Calculations on Ca4MnFeN4 (Cm) with HSE06 (remark: not the ground state; doubtful) yield an excess enthalpy over a mechanical mixture of C2/m Ca2FeN2 and C2/m Ca2MnN2 of -21.85 meV/atom.